First-principles data

- gas-phase reaction LaCl3(NCMe) → LaCl3 + MeCN, NCMe: acetonitrile: ωB97M-V//PBE0-D3(BJ) (remark: not checked against measurements) Gibbs energy of reaction at 700 K and 1 bar 8 kJ/mol
- gas-phase reaction Sn(C5Me5)2 → Sn(C5Me5) + C5Me5: ωB97M-V//PBE0-D3(BJ) (remark: not checked against measurements) Gibbs energy of reaction at 700 K and 1 bar 95 kJ/mol